Computed values

| Crystal | Space group | System | Theory | Remark | Surface formation energy [J/m²] |
|---|---|---|---|---|---|
| MgCN$_2$ (magnesium cyanamide) | I$\bar{4}$2d | (110) facet, slab thickness = 12.6 Å | DFT-r2SCAN | doubtful: the cells may differ in a second way, such as a distortion that only some of them made, so their differences needn't come from the stated change | 0.4 |
| Pd$_4$TaMg$_3$ | P4/mmm | (110) facet, slab thickness = 6.2 Å | DFT-r2SCAN | - | 1.5 |
| AgBaSi | P2$_1$3 | (001) facet, slab thickness = 10.2 Å | PET-MAD-S 1.6 (machine-learned potential) | - | 0.9 |
| NiIrBaSi$_2$ | I$\bar{4}$m2 | (100) facet, slab thickness = 4.0 Å | r2SCAN+rVV10 | - | 1.5 |